Computed values

Calculations on the complex formed by the indium vacancy and hydrogen in an interstitial position in zinc-blende indium phosphide in F-43m (-1 charge state, S = 1/2, symmetry close to Cs) with DD-PBE0 on HSE06 geometries yield a sum of H atomic spin populations of 0.01 electrons, a sum of In atomic spin populations of 0.04 electrons and a sum of P atomic spin populations of 0.94 electrons.
Calculations on polar orthorhombic (Pca21) Hf0.5Zr0.5O2 with La on 12.5% of the cation sites and compensating vacancies on 3.12% of the O sites (clamped to the polar phase's (111) plane at +2% biaxial strain, in its own lowest orientation, one quasi-random Hf14Zr14La4O62 cell) with HSE06 on r²SCAN+rVV10 geometries (remark: not checked against measurements; the polar phase is strongly distorted; the best-oriented polar phase is strongly distorted) yield a top of the occupied states relative to that of the polar orthorhombic Pca2_1 film, anion-aligned of 0.00 eV and a conduction band edge relative to that of the polar Pca21 film, with levels aligned at the anions of 0.04 eV.
Calculations on 1.4×10²¹ cm⁻³ Zn-doped InAlP2 (P-4m2 host, Al-site dopant fraction 12.5%) (ordered-alloy model without spin-orbit coupling, periodic arrangement of neutral dopant atoms, undoped bulk r2SCAN cell dimensions) with DFT-r2SCAN (remark: the same calculation in HSE06 missed its lab check) yield a computed change in Eg with doping (host-like valence edge to host-like conduction edge) of -0.007 eV.
With transition-state theory on HSE06-D3(BJ)//r²SCAN+rVV10, we obtain for the etch step (*Si)3SiCl + H2O(g) → (*Si)3Si(OH) + HCl(g) (H2O replacing Cl) on Si(111) with a single chlorine atom chemisorbed on each first-layer silicon atom (simulation cell of 1.15 nm²) (remark: r2SCAN+rVV10 missed its lab check on barriers) a log10 of the rate of passage through the TS in s⁻¹ per free site from the gas-phase reactant at 1 Torr and 25 °C of -16.5, a log10 of the rate of passage through the TS in s⁻¹ per free site from the gas-phase reactant at 1 Torr and 250 °C of -8.8 and a log10 of the rate of passage through the TS in s⁻¹ per free site from the gas-phase reactant at 1 Torr and 600 °C of -4.6.